| formula | symmetry | functional | remark | highest Γ-point phonon frequency [cm⁻¹] |
|---|---|---|---|---|
| CdCu2O4 | I4_1/a, No. 88 | MACE-MPA-0 (machine-learned potential) | without LO-TO splitting | 554 |